DD-PBE0 on HSE06 geometries predicts that the Mg-vacancy pair (MgAl–VN) in aluminum nitride (charge -1, spin 1/2, about Cs symmetry, nucleus: Al with 3 N at 1.90 Å, with the most spin) (remark: the sign means little, as η is near 1) has a quadrupole coupling eQVzz/h of ²⁷Al of 3.12 MHz.
DD-PBE0 on HSE06 geometries gives the Si-Si pair (SiAl–SiAl) in theta-alumina (charge +1, spin 1/2, on the Al site with 4 O at a mean 1.77 Å and the Al site with 4 O at a mean 1.77 Å, about Cs symmetry, nucleus: Al with 6 O at 1.86 to 2.06 Å, 3.43 Å from the atom with the most spin, mean of 2 alike) (remark: this charge is never the stable one) a quadrupole coupling eQVzz/h of ²⁷Al of 3.76 MHz and a net spin on the atom (in its Voronoi cell) of 0.006 electrons.